DFT results

the reaction Ti(CH3)Cl3* + AlCl3* → Ti(CH3)Cl2* + AlCl4* on Al-terminated γ-TiAl(110)
functional: rev-vdW-DF2
remark: further bonds break past the saddle
TS Ti···Cl distance (bond cleavage): 3.27 Å
forming Cl-Al bond distance at the TS: 2.38 Å
absolute value of the transition-state imaginary frequency, frozen slab: 65 1/cm
net Bader charge on the adsorbate in the activated complex: -3.10 e
ZPE correction to the forward barrier: -0.02 eV

reaction Ti(N(CH3)2)Cl2* → Ti(N(CH3)2)Cl* + Cl* on N/Ti-terminated TiN(100)
functional: rev-vdW-DF2
TS Ti···Cl distance (bond cleavage): 3.58 Å
absolute value of the transition-state imaginary frequency, frozen slab: 57 1/cm
net Bader charge on the adsorbate in the activated complex: -0.65 e
ZPE correction to the forward barrier: -0.03 eV

Ti(N(CH3)2)2Cl2* + AlI2* → Ti(N(CH3)2)2Cl* + AlClI2* on the Al-terminated Al3Ti(110) surface
functional: rev-vdW-DF2
remark: further bonds break past the saddle
TS Ti···Cl distance (bond cleavage): 3.41 Å
forming Cl-Al bond distance at the TS: 2.40 Å
absolute value of the transition-state imaginary frequency, frozen slab: 56 1/cm
net Bader charge on the adsorbate in the activated complex: -2.21 e
ZPE correction to the forward barrier: -0.03 eV

the reaction TiCpCl3* + SiI3* → TiCpCl2* + SiClI3* on Si-terminated C54-TiSi2(111)
functional: rev-vdW-DF2
remark: DFT didn't follow the whole path; further bonds break past the saddle
TS Ti···Cl distance (bond cleavage): 3.37 Å
forming Cl-Si bond distance at the TS: 2.86 Å
absolute value of the transition-state imaginary frequency, frozen slab: 78 1/cm
net Bader charge on the adsorbate in the activated complex: -1.05 e
ZPE correction to the forward barrier: -0.02 eV